First-principles data

triclinic MgZnSn₂P₃Sb (P1)
functional: PBEsol+D3(BJ)
remark: doubtful
conduction-band effective mass: 0.08 m0

monoclinic ScSb₂Se₃SBr (Cm)
functional: r2SCAN
remark: doubtful
conduction-band effective mass: 0.34 m0

trigonal Sn₂PtS₆ (P3̄m1)
functional: rev-vdW-DF2
conduction-band effective mass: 0.40 m0

KNa2MgH5 (Immm)
functional: AM05
conduction-band effective mass: 0.51 m0

GaAl2B2As5 (R3m)
functional: r²SCAN+D3(BJ)-ATM+SOC
conduction-band effective mass: 0.12 m0

RbCdYCl6 (P312)
functional: r2SCAN
conduction-band effective mass: 0.77 m0

Mg4Sb5As3 (P1)
functional: PBEsol
conduction-band effective mass: 0.46 m0

tetragonal K₄TlF₅ (I4)
functional: PBEsol
conduction-band effective mass: 1.04 m0